Calculated properties

## InGaZnO₄ (amorphous), O atom (bonded to 2 In and 1 Zn; to 2 In, 1 Ga and 1 Zn without the defect; 1.92 Å from the defect) at interstitial H (charge +1; as a hydroxyl; nearest metals Ga at 2.3 Å, Zn at 2.4 Å, Zn at 2.6 Å, In at 2.8 Å and In at 2.8 Å)
HSE06 on r2SCAN geometries results
remark: such values missed their lab check; a learned potential made the glass; includes a lasting rearrangement of the glass
nuclear quadrupole coupling constant C_Q of ¹⁷O: 5.28 MHz